DFT results

Task: estimate the rev-vdW-DF2 result for Zr2IClBr4 in Pm (remark: doubtful: it includes the strain energy of another functional's geometry).
Answer: energy of mixing from ZrIBr2 and ZrClBr2 in the Ama2 structure 2.974 meV/atom